DFT results

Task: estimate the r2SCAN+U result for Rb2Np3O8(TeO3)2 [P-1].
Answer: magnetic moment 0.0 μ_B/atom

Q: What does r2SCAN+U give for rhombohedral Co₂Fe₃Cr(PO₄)₆ [R3, #146]?
A: The magnetic moment is 0.2 μ_B/atom.

Task: estimate the r2SCAN+U result for UTi2O6 [C2/m].
Answer: magnetic moment 0.2 μ_B/atom

Q: What does r2SCAN meta-GGA give for Ta2FeB2 [Cmmm]?
A: The magnetic moment is 0.0 μ_B/atom.

Q: What does r2SCAN+U give for tetragonal BaCu₄VO(PO₄)₄ [P42₁2, #90]?
A: The magnetic moment is 0.0 μ_B/atom.

Task: estimate the r2SCAN meta-GGA result for orthorhombic MnNi₅Zn₆ [Immm, #71].
Answer: magnetic moment 0.3 μ_B/atom

Q: What does r2SCAN meta-GGA give for NaCr2RhO8 [C2/m]?
A: The magnetic moment is 0.0 μ_B/atom.

Q: What does r2SCAN+U+rVV10 give for triclinic CuSeO₄·5H₂O [P1̄, #2]?
A: The magnetic moment is 0.0 μ_B/atom.

Q: What does r2SCAN meta-GGA give for rhombohedral Ti₇Sn₄ [R3̄m, #166]?
A: The magnetic moment is 0.0 μ_B/atom.

Q: What does r2SCAN meta-GGA give for Ba2ScTeO6 [Fm-3m]?
A: The magnetic moment is 0.0 μ_B/atom.

Task: estimate the r2SCAN meta-GGA result for rhombohedral Sc₃PuS₄ [R3̄m, #166].
Answer: magnetic moment 0.7 μ_B/atom

Task: estimate the r2SCAN meta-GGA result for CsNi(CN)2Br [I4/mmm].
Answer: magnetic moment 0.0 μ_B/atom

Q: What does r2SCAN meta-GGA give for hexagonal Ti₅Co [P6₃/mmc, #194]?
A: The magnetic moment is 0.0 μ_B/atom.

Task: estimate the r2SCAN meta-GGA result for monoclinic Y₂Mn₄Co₃C₃ [C2/c, #15].
Answer: magnetic moment 0.0 μ_B/atom

Q: What does r2SCAN meta-GGA give for monoclinic Na₃CeCr₂Se₆ [C2/m, #12]?
A: The magnetic moment is 0.6 μ_B/atom.

Q: What does r2SCAN meta-GGA give for monoclinic KSrRu₂O₈ [C2/m, #12]?
A: The magnetic moment is 0.2 μ_B/atom.

Task: estimate the r2SCAN+U result for orthorhombic FeGaF₅ [Immm, #71].
Answer: magnetic moment 0.0 μ_B/atom

Task: estimate the r2SCAN+rVV10 result for Sr2CeNpAs4 [P2/m].
Answer: magnetic moment 0.0 μ_B/atom

Task: estimate the r2SCAN+U result for monoclinic Ac₂NiRhO₆ [P2₁/c, #14].
Answer: magnetic moment 0.0 μ_B/atom

Q: What does r2SCAN+rVV10 give for monoclinic Rb₃CeY₂S₆ [C2/m, #12]?
A: The magnetic moment is 0.1 μ_B/atom.

Q: What does r2SCAN meta-GGA give for rhombohedral Rb₄NaF₆ [R3̄c, #167]?
A: The magnetic moment is 0.1 μ_B/atom.

Task: estimate the r2SCAN+U result for orthorhombic La₃UO₇ [Cmcm, #63].
Answer: magnetic moment 0.1 μ_B/atom

Q: What does r2SCAN+U give for NaNiRhCl6 [P-31c]?
A: The magnetic moment is 0.2 μ_B/atom.

Q: What does r2SCAN+U give for triclinic Li₅Ni₄MnO₁₀ [P1̄, #2]?
A: The magnetic moment is 0.4 μ_B/atom.

Q: What does r2SCAN meta-GGA give for trigonal Cs₃KMg₂F₉ [P3̄m1, #164]?
A: The magnetic moment is 0.1 μ_B/atom.

Q: What does r2SCAN meta-GGA give for tetragonal HfFeIn₅ [P4/mmm, #123]?
A: The magnetic moment is 0.0 μ_B/atom.

Task: estimate the r2SCAN+U result for monoclinic Fr₃PuO₄(OH)₂·3H₂O [C2/c, #15].
Answer: magnetic moment 0.0 μ_B/atom

Q: What does r2SCAN meta-GGA give for tetragonal MnPt₅Ag₂ [I4/mmm, #139]?
A: The magnetic moment is 0.7 μ_B/atom.

Task: estimate the r2SCAN+U result for Sr10Cu5W2Mo3O30 [P-1].
Answer: magnetic moment 0.0 μ_B/atom

Q: What does r2SCAN+rVV10 give for USe2Br2 [P-1]?
A: The magnetic moment is 0.0 μ_B/atom.

Q: What does r2SCAN meta-GGA give for BaFeRuP2 [I-4m2]?
A: The magnetic moment is 0.0 μ_B/atom.

Task: estimate the r2SCAN+rVV10 result for C14H10Cl4FeO2S7 [P-1].
Answer: magnetic moment 0.0 μ_B/atom